Compound, Functional, Electron injection barrier [eV]
Mo(110) on Nb2O5(111) (B-type pentoxide structure), r2SCAN+rVV10 with HSE06 band edges, 0.480